We ran GFN1-xTB (tight binding) on orthorhombic Ga5Al3P8 (space group Amm2) (-3% [001] uniaxial strain, lateral dimensions fixed) and found that its strain energy Es is 6.480 meV atom⁻¹ and its σ (uniaxial, tension positive) is -3.126 GPa.

When orthorhombic HfZr2Pt2NiAl3 (space group Amm2) is calculated with DFT (r2SCAN), the computed band gap is 0.00 eV.

We ran r2SCAN+rVV10 on monoclinic CuSiS2Se (space group C2/m) and found that its shortest bond length from Se to its first coordination sphere is 2.277 Å and its longest Se–neighbour distance in the first coordination sphere is 2.424 Å.

We ran MACE-MPA-0 (machine-learned potential) on Mn8C (space group Fm-3m) and found that its E_form is -0.05 eV atom⁻¹.

When MnGa2 (space group P4/mmm) is calculated with DFT (PBEsol), the volume is 15.5 Å^3/atom.

We ran rev-vdW-DF2 on ikunolite (Bi4S3) (space group R-3m) and found that its D(E) averaged from about 0.2 eV below to about 0.2 eV above EF is 0.181 states/eV per atom.

When rhombohedral Co5PdNi2 (space group R3m) (under an applied pressure of 5 GPa) is calculated with DFT (PBEsol), the volume is 10.8 Å^3/atom.

When TiIrGe (space group P-62m) is calculated with TM, the volume is 15.1 Å^3/atom.

We ran WC on A15 V3Pt (space group Pm-3n) and found that its E_form is -0.43 eV atom⁻¹.

When monoclinic La2IrRu2Ni (space group C2/m) is calculated with DFT (PBEsol), the volume is 17.7 Å^3/atom.

We ran PET-OMat-S (machine-learned potential) on tetragonal Sn2GeSiN4 (space group I-42m) and found that its volume is 13.7 Å^3/atom.

When tetragonal magnesium boron nitride (space group P4/mmm) ((100) biaxial strain, ε = +1.5%) is calculated with DFT (PBEsol) (remark: without LO-TO splitting), the ω_max(Γ) is 1719 1/cm.

When monoclinic gallium vanadate (space group P2/c) (using the GaTaO4 cell parameters) is calculated with RS-DDH, the computed band gap is 2.58 eV.

We ran r2SCAN+D3(BJ) on monoclinic WTiSSe3 (space group C2/m) (under an applied pressure of 1.5 GPa) and found that its volume is 20.0 Å^3/atom.

We ran r2SCAN+D3(BJ) on monoclinic TaCl3Br (space group C2/m) and found that its Hill shear modulus is 9.15 GPa, its Young's modulus (Voigt–Reuss–Hill average) is 23.37 GPa and its VRH Poisson's ratio is 0.277.

When triclinic C8H9NOS (space group P-1) (under an applied pressure of 4.5 GPa) is calculated with HSE06+D3 (remark: doubtful), the conduction-band effective mass is 2.54 m0.

When monoclinic Mg3In2P4 (space group C2/c) (under an applied pressure of 6 GPa) is calculated with DFT (LDA), the computed band gap is 0.82 eV.

We ran PET-OMat-S+D3(BJ) (machine-learned potential) on Ba2SrTa2O8 (space group R-3m) and found that its elastic stiffness c11 is 86.17 GPa, its elastic stiffness c12 is 51.40 GPa, its elastic stiffness c13 is 61.83 GPa, its elastic stiffness c33 is 184.7 GPa and its elastic stiffness c44 is -12.52 GPa.

When triclinic C2H7N3S2 (space group P-1) is calculated with r2SCAN+D3(BJ), the E_form is -0.03 eV atom⁻¹.

When inverse spinel magnesium orthotitanate (space group Imma) ((010) biaxial strain, ε = +1.5%) is calculated with MACE-MPA-0 (machine-learned potential), the strain energy Es is 4.644 meV atom⁻¹ and the average in-plane stress (tensile positive) is 4.415 GPa.

We ran DFT (PBEsol) on Y2Al3Si2 (space group C2/m) (-3.6% biaxial strain in the (100) plane) and found that its D(E) averaged from about 0.2 eV below to about 0.2 eV above EF is 0.296 states/eV per atom, its strain energy Es is 35.26 meV atom⁻¹ and its average in-plane stress (tensile positive) is -8.799 GPa.

We ran PET-OMAD-S (machine-learned potential) on trigonal B3Sb2As (space group P3m1) and found that its volume is 16.4 Å^3/atom.

We ran DFT (r2SCAN) on monoclinic Ga2Sn4BiAs (space group C2) and found that its D(E) averaged from about 0.4 eV below to about 0.4 eV above EF is 0.094 states/eV per atom.

We ran DFT (PBEsol) on tetragonal WRu3IrSi5 (space group P4mm) (remark: without LO-TO splitting) and found that its ω_max(Γ) is 451 1/cm.

We ran MACE-MPA-0 (machine-learned potential) on trigonal In4B2N3As3 (space group P3m1) (remark: doubtful: it relaxed to a cell whose proportions differ from the given one's by over 8%; without LO-TO splitting) and found that its ω_max(Γ) is 691 1/cm.

When orthorhombic Cs3NbSe2Te2 (space group Fmm2) is calculated with optB88-vdW, the hole effective mass (harmonic mean over directions) is 1.192 m0.

When rhombohedral InGa6N3As4 (space group R3m) is calculated with SevenNet-l3i5 (machine-learned potential), the volume is 18.9 Å^3/atom.

When rhombohedral HfZrVSe6 (space group R3) is calculated with optB88-vdW, the D(E) averaged from about 0.2 eV below to about 0.2 eV above EF is 0.568 states/eV per atom, the spin polarization near the Fermi level is 80.18 % and the maximum atom-resolved spin moment is 1.313 μB.

When cubic PdAl2 (space group Fm-3m) ((110) biaxial strain, ε = -0.5%) is calculated with optB88-vdW, the D(E) averaged from about 0.2 eV below to about 0.2 eV above EF is 0.387 states/eV per atom and the mean Fermi speed is 10.51 10⁵ m/s.

When HfN (space group P63/mmc) (-2.25% uniaxial strain along [0001], other dimensions held) is calculated with DFT (LDA) (remark: doubtful), the mean Fermi speed is 5.047 10⁵ m/s.

We ran DFT (LDA) on orthorhombic carbon ditelluride (space group Pbcn) ((001) biaxial strain, ε = +1.6%) and found that its conduction-band effective mass is 0.71 m0.

We ran DFT (PBEsol) on Li2MnTeO6 (space group R3) (spins parallel) and found that its total magnetic moment per atom is 0.30 Bohr magnetons per atom.